{"formula": "CH₃C(CH)C(CH₂)CH₂(a) → CH₃C(C)C(CH₂)CH₂(a) + H(a) on the Al-terminated (100) face of RuAl", "xc": "harmonic transition-state theory on rev-vdW-DF2", "remark": "this method missed its lab check on barriers", "log10 of the rate constant of the forward reaction in s⁻¹ at 200 °C": -1.4, "log10 of the rate constant of the forward reaction in s⁻¹ at 300 °C": 1.1, "log10 of the rate constant of the forward reaction in s⁻¹ at 400 °C": 2.8, "300 °C reverse rate constant per site at unit coverages, log10(k/s⁻¹)": 8.1}
{"formula": "low-density amorphous InGaZnO₄ (4.75 g/cm³)", "case": "O atom (bonded to 2 Ga and 1 Zn; 2.83 Å from the defect) at interstitial H (charge -1; as H on metal; nearest metals In at 1.8 Å, Ga at 2.8 Å, In at 3.1 Å, In at 3.1 Å and Zn at 3.2 Å)", "xc": "r²SCAN", "remark": "not checked against measurements; a learned potential made the glass; usually not the lowest form at this charge; without the cell's charged background, about 0.2 eV higher per unit of positive charge; with the core hole its sign may differ", "O 1s XPS binding energy shift (initial-state approximation) referenced to the mean of all O sites in the defect-free film [eV]": 0.02, "ΔEB(O 1s, initial state) with respect to the same site in the defect-free cell [eV]": -0.15}
{"formula": "gaseous CF3CHFCF3", "case": "name: 1,1,1,2,3,3,3-heptafluoropropane", "xc": "ωB97M-V//ωB97X-D3(BJ)", "remark": "not checked against measurements", "EA_ad (anion greatly elongated) [eV]": 0.15, "VDE of the anion (substantial bond elongation) [eV]": 3.29}
{"formula": "surface-bound CO₂ on aluminum-terminated Al₃Ta(110)", "xc": "r²SCAN+rVV10//rev-vdW-DF2", "remark": "the same calculation in rev-vdW-DF2 missed its lab check on binding energies", "G_ads (harmonic), 10 Pa, 200 °C [eV]": 0.16, "G_ads (harmonic), 10 Pa, 300 °C [eV]": 0.41, "G_ads (harmonic), 10 Pa, 400 °C [eV]": 0.65}
{"formula": "gas-phase reaction SiF3(hmds) → SiF3 + hmds", "case": "hmds: bis(trimethylsilyl)amido", "xc": "r²SCAN-D4//PBE0-D3(BJ)", "remark": "not checked against measurements", "bond dissociation enthalpy at 298 K [kJ mol⁻¹]": 488.4}
{"formula": "m-ZrO₂ (space group P21/c) with substitutional Y at 6.25% and Gd at 6.25% of cation sites plus charge-compensating vacancies at 3.12% of O sites", "case": "stress-free, Zr₂₈Y₂Gd₂O₆₂ SQS supercell, one configuration", "xc": "r²SCAN+rVV10", "mean Born effective charge on Y atoms [e]": 3.91, "mean Born effective charge on Zr atoms [e]": 5.23, "mean Born effective charge on Gd atoms [e]": 4.04, "mean Born effective charge on O atoms [e]": -2.62}
{"formula": "Si", "case": "pair made of substitutional zinc and a fluorine interstitial defect, charge -1, C1 symmetry, local vibrational mode: the only one, mainly a stretch of Si-F", "xc": "HSE06 at r²SCAN's lattice", "harmonic frequency calculated in the 64-atom host supercell with one k-point [cm⁻¹]": 793}
{"formula": "pristine copper (111) substrate", "case": "N atom (bonded to 2 C and Si, and to Cu of the surface) of intact adsorbed SiMe3(NMe2), adsorbed at a surface density of 1.14 × 10¹⁴ per cm²", "xc": "PBEsol ΔSCF on r²SCAN+rVV10 geometries", "remark": "not checked against measurements; the hole is probably overscreened in this small cell", "shift in nitrogen 1s binding energy, after adding the work function of the surface without adsorbate, from that of N bonded to 2 C and one Si in N,N-dimethyltrimethylsilylamine vapour [eV]": 0.10}
{"formula": "gaseous RuO2F", "case": "name: fluorodioxoruthenium", "xc": "binary-encounter-Bethe (BEB) theory on Hartree-Fock orbitals with an ωB97M-V threshold", "remark": "not checked against measurements; its ionization threshold is unsure; Hartree-Fock's electronic state may differ from DFT's", "total EI cross section (100 eV) [Å²]": 7.16, "total EI cross section (200 eV) [Å²]": 6.49, "total EI cross section (500 eV) [Å²]": 4.25, "total EI cross section (1000 eV) [Å²]": 2.69}
{"formula": "HF-adsorbed rutile TiO₂(110) (surface density 3.5 HF nm⁻², no preadsorbed species)", "case": "1.15 nm² surface cell", "xc": "r²SCAN+rVV10", "remark": "a rebuilt layer, which a real surface needn't reach; sensitive to the slab's thickness", "mean Bader charge before modification of surface O bonded to 2 H of the added atoms [e]": -1.04, "mean QTAIM (Bader) atomic charge of surface O in the modified surface, 2 added H attached [e]": -1.20}
{"formula": "gas-phase dissociative electron attachment e⁻ + 1-C4F8 → CF2CFCF2⁻ + CF3", "case": "parent molecule: octafluoro-1-butene", "xc": "PBE0-D3(BJ)//ωB97X-D3(BJ)", "remark": "not checked against measurements", "thermochemical onset at 0 K [eV]": 2.21}
{"formula": "two-atom system of uncharged S and Ar in free space", "case": "zero of energy at infinitely separated atoms, lowest electronic state obtained", "xc": "scalar-relativistic MP2", "remark": "not checked against measurements", "E_int at R = 1.3 Å [eV]": 20.93, "E_int at R = 1.4 Å [eV]": 13.37, "E_int at R = 1.5 Å [eV]": 8.640, "E_int at R = 1.6 Å [eV]": 5.690, "E_int at R = 1.8 Å [eV]": 2.754, "E_int at R = 2 Å [eV]": 1.714}
{"formula": "the gas-phase dissociative electron attachment e⁻ + AlF2(NH2) → AlF2⁻ + NH2", "xc": "B2GP-PLYP-D3(BJ)//ωB97X-D3(BJ)", "remark": "not checked against measurements", "thermochemical onset at 0 K [eV]": 2.68}
{"formula": "gaseous MoMe6", "case": "name: hexamethylmolybdenum", "xc": "PBE0-D3(BJ)//ωB97X-D3(BJ)", "remark": "not checked against measurements", "ionisation energy (vertical) [eV]": 8.44, "adiabatic IP (cation fragments into a weakly bound complex) [eV]": 5.28, "EA (vertical) [eV]": 1.06, "adiabatic electron affinity (EA_a) [eV]": 1.82, "VDE (anion) [eV]": 2.11}
{"formula": "ZnO", "case": "pair made of a copper substitutional on zinc and a hydrogen interstitial defect, charge +1, spin 1/2, about Cs symmetry, nucleus: Cu with 3 O at 1.84 to 1.90 Å and 1 H at 1.99 Å, part of the defect and with the most spin", "xc": "DD-PBE0 on HSE06 geometries", "remark": "transition-metal guests' couplings missed their lab check; the orbital term is left out, and may be large", "axial hyperfine parameter b of copper-63 (A∥ = a_iso + 2b) [MHz]": -260}
{"formula": "AlN", "case": "tin substitutional on aluminum", "xc": "HSE06", "remark": "the host's gap may be too narrow; this method missed its lab check", "(1+/1−) transition level above the valence band [eV]": 4.50, "(1+/1−) transition level below the conduction band [eV]": 1.10}
{"formula": "t-KNbO₃(001) (space group P4mm) between Ru-terminated RuAl(001) electrodes in short circuit", "case": "17 cation planes thick, ending in KO, CsCl-type RuAl strained to fit the film, abrupt single-domain model, at the interface that the polarization points toward", "xc": "r²SCAN+rVV10", "remark": "not checked against measurements; the electrode is strained by up to 5.8%", "interface distance d from the film's terminal cations to the electrode's first atomic layer [angstrom]": 2.49, "buckling of the interfacial electrode plane [angstrom]": 0.34, "Bader charge summed over the near half of the electrode, per interface area [e/nm²]": 0.98, "avg. Bader charge, outermost film O [e]": -1.15, "furthest extent of the film's oxygen beyond its last cation layer towards the electrode [angstrom]": 0.21}
{"formula": "freestanding ZrO₂ membrane with (010) faces and 5 cation layers, derived from the antipolar orthorhombic Pbca polymorph", "case": "Miller indices referred to a 10.1 × 5.3 × 5.1 Å cell, clean surface", "xc": "one-shot HSE06 on r²SCAN+rVV10 orbitals and geometries", "remark": "not checked against measurements", "surface energy (mean of both faces) [J m-2]": 1.55, "relative energy with the bulk monoclinic (P21/c) phase set to zero [meV per cation]": 549.8, "energy of the parent bulk crystal relative to the bulk monoclinic (P21/c) phase [meV per cation]": 54.5}
{"formula": "amorphous multicomponent oxide with In, Ga and Zn cations in a mole ratio of 10:1:1", "case": "In atom (neighbours O at 2.01, 2.11, 2.11 and 2.19 Å; nearest metal In at 3.05 Å; 2.18 Å from the defect) with the most spin in its sphere at an O vacancy (charge +1; the missing O was bonded to 4 In; nearest metals In at 2.2 Å, In at 2.2 Å, In at 2.3 Å, In at 2.3 Å and In at 3.4 Å)", "xc": "LAK on r²SCAN geometries", "remark": "a learned potential made the glass; it may ionize in a larger cell; this form is never the stable one in HSE06", "s-channel spin population in the atom's projector augmented-wave sphere [electrons]": 0.051, "p-orbital spin population in the atom's PAW sphere [electrons]": 0.047, "spin-up minus spin-down d occupation in the atom's PAW sphere [electrons]": 0.006}
{"formula": "bond scission in Ta(NH)Cl₅* to give TaCl₅* and NH* on the N-terminated ε-TaN(10-11) slab", "xc": "harmonic transition-state theory on r²SCAN+rVV10//rev-vdW-DF2", "remark": "the same calculation in rev-vdW-DF2 missed its lab check on barriers; further bonds break past the saddle", "log10 of the rate constant of the forward reaction in s⁻¹ at 200 °C": -5.1, "log10 of the rate constant of the forward reaction in s⁻¹ at 300 °C": -1.8, "log10 of the rate constant of the forward reaction in s⁻¹ at 400 °C": 0.5, "300 °C reverse rate constant per site at unit coverages, log10(k/s⁻¹)": -14.1}
{"formula": "pristine iridium (111) substrate", "case": "surface Ir atom (bonded to 9 Ir; level with the surface's top heavy atom; one of 16 alike)", "xc": "r²SCAN on r²SCAN+rVV10 geometries", "atoms-in-molecules (AIM) charge on Ir in the ground state [e]": -0.07, "final-state partial charge on Ir from Bader analysis, including the charge of the core hole [e]": -0.22}
{"formula": "step in which adsorbed CH₂C(C)CH₂ and adsorbed O react to give adsorbed CH₂C(C)CH and adsorbed OH on Ru(10-11)", "xc": "r²SCAN+rVV10//rev-vdW-DF2", "remark": "not checked against measurements", "surface reaction energy ΔE, each adsorbate in its own cell [eV]": 0.39}
{"formula": "Cl⁻ + Mn(CO)₃⁺ ion-pair channel of gas-phase MnCl(CO)₃ under electron impact", "xc": "ωB97M-V//ωB97X-D3(BJ)", "remark": "not checked against measurements", "thermochemical onset at 0 K [eV]": 6.86}
{"formula": "cyclo[C(CH2CH3)(SiCl3)CHCHCHCH] adsorbed on Ni/Si-terminated NiSi(010) (axes b < a < c)", "xc": "rev-vdW-DF2", "smallest bond length between C of the adsorbate and Si of the surface [angstrom]": 1.94, "smallest bond length between C of the adsorbate and Ni of the surface [angstrom]": 2.16, "longest C–C bond in the adsorbed species [angstrom]": 1.55, "d(C–Si) in the adsorbate [angstrom]": 1.94, "d(Si–Cl) in the adsorbate [angstrom]": 2.06}
{"formula": "substitutional nitrogen impurity (N_O) in amorphous In-Ga-Zn-O of composition In:Ga:Zn = 2:2:1", "case": "where the host O had bonds of 1.84 Å to Ga, 2.02 Å to Zn and 2.09 Å to In", "xc": "HSE06 (relaxed in HSE06)", "remark": "a learned potential made the glass; not checked against measurements, and a related check on crystals missed; one site in one model", "(1+/0) donor level below the conduction band [eV]": 0.96, "(0/1−) acceptor level below the conduction band [eV]": 0.37, "(1+/1−) transition level above the valence band [eV]": 1.85, "(1+/0) donor level above the valence band [eV]": 1.55, "(0/1−) acceptor level above the valence band [eV]": 2.14}
{"formula": "AlMe3 adsorbed on Ge(100)-(2×1), with one H on each dimer atom", "case": "coverage 0.78 per nm², intact", "xc": "r²SCAN+rVV10", "remark": "not checked against measurements", "adsorption energy with respect to half a free trimethylaluminum dimer [eV]": -0.02}
{"formula": "two-atom system of uncharged Al and In in free space", "case": "zero of energy at infinitely separated atoms, lowest electronic state obtained", "xc": "scalar-relativistic Hartree-Fock", "remark": "not checked against measurements", "E_int at R = 1.8 Å [eV]": 5.099, "E_int at R = 2 Å [eV]": 2.041, "E_int at R = 2.2 Å [eV]": 0.533, "E_int at R = 2.4 Å [eV]": -0.108}
{"formula": "gaseous CoI", "case": "name: cobalt monoiodide", "xc": "ωB97M-V//ωB97X-D3(BJ)", "remark": "not checked against measurements", "ionisation energy (vertical) [eV]": 8.39, "adiabatic IE [eV]": 8.39}
{"formula": "a-HfO₂ with OH coverage of 6.7 nm⁻²", "case": "surface O atom (bonded to H and Hf, and to Mo of the adsorbate; 1.9 Å below the adsorbate-free surface's top heavy atom) beside intact adsorbed MoO2Cl2, adsorbed at a surface density of 0.84 × 10¹⁴ per cm²", "xc": "r²SCAN+rVV10", "remark": "one small patch, and a learned potential made the glass", "bonded O–H distance [angstrom]": 0.96, "bonded O–Hf distance [angstrom]": 2.22, "O–Mo bond length to the adsorbate [angstrom]": 2.07}
{"formula": "aqueous cleavage of the Hf-O bond of Hf(OH)3-OAl(OH)2(H2O) (a cluster model of doped or mixed HfO2) by OH⁻", "case": "3 extra explicit H2O, [etchant] = 1 M, hydrolysis pathway", "xc": "r²SCAN-D4/SMD//B3LYP-D4", "remark": "this method missed its lab check; the change with temperature is unreliable; the metal has fewer neighbors than in many solids, so may react far more easily than its film; the metal may hold too few waters; ωB97M-V's barriers on metals are below measured ones; forms with a further bridge, which can be much lower, were left out", "log₁₀(k_TST/s⁻¹) per bond (80 °C, [etchant] = 1 M)": 6.8}
{"formula": "aqueous-phase reaction between CH₃C(O)OOH and SiH(OH)(SiH₃)₂ forming CH₃COOH and Si(OH)₂(SiH₃)₂", "case": "1 mol dm⁻³ in pure water, undissociated forms, no explicit solvent", "xc": "r²SCAN-D4/SMD//B3LYP-D4", "remark": "checked against only a few measurements", "reaction free energy at 25 °C [kJ mol⁻¹]": -419.8}
{"formula": "aqueous cleavage of the Sn-O bond of Sn(CH3)(OH)2-OSn(OH)2CH3 (a cluster model of a tin-oxo resist) by HO2⁻ (keeping its O-O bond)", "case": "3 additional explicit H₂O, etchant at 1 mol L⁻¹, path starting with binding of the new group at the metal center", "xc": "ωB97M-V/SMD//B3LYP-D4", "remark": "this method missed its lab check; no saddle was found, so a constrained structure stands in for it; includes the metal's uptake of water; the metal may hold too few waters; forms with a further bridge, which can be much lower, were left out", "electronic energy of the third transition state (Sn–O bond breaking) with respect to the separated reactants [kJ mol⁻¹]": -83.4}